Simulation summary

bare W(110) surface, surface W atom (bonded to H and 10 W, and to Cl of the adsorbate; level with the adsorbate-free surface's top heavy atom) beside reacted HfCp2Cl2 (split into C10H9ClHf (on W), H (on W) and Cl (on W)), surface concentration Γ = 0.88 nm⁻² / RPBE ΔSCF on r2SCAN+rVV10 geometries (remark: its lab check passed, but had no case like this; other products may be lower) / W 4f7/2 binding energy (referenced to the Fermi level, calibrated to one measured line) 31.35 eV / W 4f7/2 relative binding energy (substrate line set to zero) -0.04 eV